Calculated properties

tetragonal P42/nmc Hf$_{0.5}$Zr$_{0.5}$O$_2$ co-doped with Sc on 3.12% of cation sites and H on 1.56% of anion sites (stress-free, one quasi-random Zr16Hf15ScO63H cell) was studied in r2SCAN+rVV10 (remark: this method missed its lab check; functionals disagree widely), where its average clamped static dielectric constant equals 57.2, its smallest eigenvalue of the static ε$_r$ tensor at zero strain change equals 17.9, its middle eigenvalue of the static dielectric tensor at fixed strain equals 74.6 and its ε$_{max}$^S (static, largest principal value) equals 79.0. monoclinic (P21/c) Hf0.75Zr0.25O2 with Ca on 3.12% of the cation sites and compensating vacancies on 1.56% of the O sites (stress-free, one quasi-random Hf23Zr8CaO63 cell) was studied in r²SCAN, where its average clamped static dielectric constant equals 18.1, its smallest eigenvalue of the static ε$_r$ tensor at zero strain change equals 15.1, its middle eigenvalue of the static dielectric tensor at fixed strain equals 18.9 and its ε$_{max}$^S (static, largest principal value) equals 20.3. Within LDA, a perovskite SrZrO$_3$ supercell of 8 formula units with 2 Sr replaced by Y and another 1 Sr removed (lowest arrangement found, stress-free, space group Pm, pseudocubic axes a ≤ b ≤ c, single domain at 0 K and fixed strain) (remark: the same calculation in r2SCAN+rVV10 missed its lab check) is found to have a directionally averaged static relative permittivity ε$_r$ of 27.2, an ε$_a$(0) of 29.8, a static relative permittivity along the b axis of 26.8 and a static dielectric constant along c of 25.0. Hf$_{0.25}$Zr$_{0.75}$O$_2$:Si (3.12 cat%) in the monoclinic P21/c phase (stress-free, one quasi-random Zr24Hf7SiO64 cell) was studied in r2SCAN+rVV10, where its average clamped static dielectric constant equals 18.6, its smallest eigenvalue of the static ε$_r$ tensor at zero strain change equals 15.6, its middle eigenvalue of the static dielectric tensor at fixed strain equals 19.2 and its ε$_{max}$^S (static, largest principal value) equals 21.1. N/Cl anion-site codoped P21/c monoclinic ZrO$_2$ at 3.12% and 3.12% of anion sites respectively (stress-free, Zr32O60N2Cl2 cell) was studied in HSE06, where its average clamped static dielectric constant equals 20.0, its smallest eigenvalue of the static ε$_r$ tensor at zero strain change equals 17.0, its middle eigenvalue of the static dielectric tensor at fixed strain equals 20.5 and its ε$_{max}$^S (static, largest principal value) equals 22.4. Within r2SCAN+rVV10 with PBEsol's Born charges and ε∞, perovskite BaTiO$_3$ with 1 Al_Ti and 1 Nb_Ti substitutions in 8 formula units (lowest arrangement found, stress-free, space group Cm, pseudocubic axes a ≤ b ≤ c, single domain at 0 K and fixed strain) (remark: this method missed its lab check; the cell is polar, so this may be a frozen ferroelectric's response) is found to have a directionally averaged static relative permittivity ε$_r$ of 67.5, an ε$_a$(0) of 79.5, a static relative permittivity along the b axis of 79.5 and a static dielectric constant along c of 43.7. perovskite BaZrO$_3$ with 1 Zn_Zr and 2 Nb_Zr substitutions in 8 formula units (lowest arrangement found, stress-free, space group P4/m, pseudocubic axes a ≤ b ≤ c, single domain at 0 K and fixed strain) was studied in LDA (remark: the same calculation in r2SCAN+rVV10 missed its lab check), where its directionally averaged static relative permittivity ε$_r$ equals 63.5, its ε$_a$(0) equals 56.9, its static relative permittivity along the b axis equals 66.8 and its static dielectric constant along c equals 66.8. Within HSE06, polar orthorhombic (Pca21) ZrO2 with Ho on 18.8% of the cation sites and compensating vacancies on 4.69% of the O sites (stress-free, one quasi-random Zr26Ho6O61 cell) (remark: the polar phase is strongly distorted; a more distorted form of the stress-free polar phase is lower) is found to have an average clamped static dielectric constant of 27.3, a static dielectric constant for E ∥ a (long axis), clamped cell of 22.4, an ε$_{22}$^S (static) of 26.1 and a static k value along the polar c axis at fixed strain of 33.3. Within PBEsol, monoclinic (P21/c) HfO2 with Mg on 3.12% of the cation sites and Ta on 6.25% of the cation sites (stress-free, one quasi-random Hf29Ta2MgO64 cell) is found to have an average clamped static dielectric constant of 18.8, a smallest eigenvalue of the static ε$_r$ tensor at zero strain change of 15.3, a middle eigenvalue of the static dielectric tensor at fixed strain of 19.4 and an ε$_{max}$^S (static, largest principal value) of 21.5. Within r2SCAN+rVV10, monoclinic (P21/c) HfO2 with La on 12.5% of the cation sites and compensating vacancies on 3.12% of the O sites, with the dopants filling adjacent cation planes in turn, normal to the polar phase's a axis (stress-free, Hf28La4O62 cell) is found to have an average clamped static dielectric constant of 19.3, a smallest eigenvalue of the static ε$_r$ tensor at zero strain change of 15.9, a middle eigenvalue of the static dielectric tensor at fixed strain of 20.1 and an ε$_{max}$^S (static, largest principal value) of 21.9. Within LDA, Hf$_{0.25}$Zr$_{0.75}$O$_2$:Al (Pca2₁, 12.5% cation-site substitution, 3.12% of O sites vacant for charge balance) (stress-free, one quasi-random Zr21Hf7Al4O62 cell) (remark: a more distorted form of the stress-free polar phase is lower) is found to have an average clamped static dielectric constant of 26.1, a static dielectric constant for E ∥ a (long axis), clamped cell of 20.3, an ε$_{22}$^S (static) of 25.8 and a static k value along the polar c axis at fixed strain of 32.1. Al/Ta co-substituted Pca2₁ Hf$_{0.5}$Zr$_{0.5}$O$_2$ (Al on 6.25% of cation sites, Ta on 6.25% of cation sites) ((001) film at 0% biaxial strain, one quasi-random Hf14Zr14Al2Ta2O64 cell) was studied in r2SCAN+rVV10 (remark: not checked against measurements), where its average clamped static dielectric constant equals 23.5, its film k value (static, out-of-plane, fixed strain) equals 25.4, its ε$_∞$ (mean) equals 4.86, its static dielectric constant for E ∥ a (long axis), clamped cell equals 19.6, its ε$_{22}$^S (static) equals 25.4 and its static k value along the polar c axis at fixed strain equals 25.4.